First-principles data

1. Heusler ScPd2Al (space group Fm-3m): PBEsol, fully quasi-harmonic mean linear thermal expansion at 300 K in the full quasi-harmonic approximation by PBEsol 14.9 10⁻⁶/K